Calculated properties

compound, space group, theory, E_form [eV atom⁻¹]
W₇Mo₂₄Pt, No. 225, DFT (r2SCAN), 0.01
Sr₄Sn₁₁MoO₁₆, No. 1, r2SCANh, -1.74
ordered Sc₄.₅In₁.₅N, No. 164, r2SCAN+rVV10, -1.02
Ag5In2, Cccm, DFT (r2SCAN), -0.03
Y2GeO5, C2/c, hybrid DFT (HSE06), -3.05
ThMn₂Ge₂, No. 139, DFT (r2SCAN), -0.60
Sc₃Au₂In₃, No. 189, DFT (r2SCAN), -0.71
USbSe₄, No. 12, DFT (r2SCAN), -0.89
SrZn(SO₃)₂, No. 14, DFT (r2SCAN), -1.86
Fe₃₀Pd₂₃, No. 148, DFT (r2SCAN), -0.02
c-trizirconium tetranitride, No. 220, DFT (r2SCAN), -1.75
Zr₂Ni₃Ga₅, No. 72, DFT (r2SCAN), -0.54
MnIr₃, No. 139, DFT (r2SCAN), -0.24
ZrOTe, No. 129, r2SCAN+D4, -2.40
orthorhombic perovskite calcium iridate, -, DFT (r2SCAN), -1.87
Ta6S, C2/c, DFT (r2SCAN), -0.32